Task: estimate the optB88-vdW//rev-vdW-DF2 result for HCOOH* → CHOH* + O* on Ru(10-15) with 2.4 Me-amd per nm² (1.69 nm² cell, Me-amd: N,N'-dimethylacetamidinate) (remark: the same calculation in rev-vdW-DF2 missed its lab check on clean surfaces' barriers; any barrier to entering the layer is left out).
Answer: transition-state energy referenced to the vapor-phase reactant -0.17 eV